{"formula": "Ba2CaH6", "sg": "I4/mmm", "xc": "DFT (r2SCAN)", "density [g/cm³]": 3.52, "energy above competing phases [meV/atom]": 65, "cohesive energy [eV/atom]": 2.82}
{"formula": "β-pentalithium aluminate", "xc": "hybrid DFT (HSE06)", "computed band gap [eV]": 6.75}
{"formula": "NV (q = −1) in diamond in the strain state (+1%, −2%, −0.5%)", "xc": "VASP (PBE)", "zero-field splitting D [MHz]": 3024, "rhombic splitting E [MHz]": 75.6, "contact coupling a of ¹³C at C1 [MHz]": 90.9}
{"formula": "LuIrGe2", "sg": "Immm", "xc": "DFT (r2SCAN)", "volume [Å³ per atom]": 18.4}
{"formula": "KPaIr2", "sg": "Fm-3m", "xc": "DFT (r2SCAN)", "formation energy [eV per atom]": 0.13}
{"formula": "zinc thioaluminate (ZnAl2S4)", "sg": "P21/m, no. 11", "xc": "r2SCAN+rVV10", "net magnetic moment [μB per atom]": 0.00}
{"formula": "scandium rhodium vanadium oxide (ScRhV2O8)", "sg": "C2/m, no. 12", "xc": "hybrid DFT (HSE06)", "computed least direct gap [eV]": 3.31}
{"formula": "Ca3Zr2Nb2N8", "sg": "C2", "case": "ion: Cu, by: interstitial, directions: 1", "xc": "r2SCAN (on a learned potential's structures, which DFT didn't relax again where its forces were small, with any size correction from that potential's own relaxations)", "migration barrier for interstitial Cu [eV]": 2.03}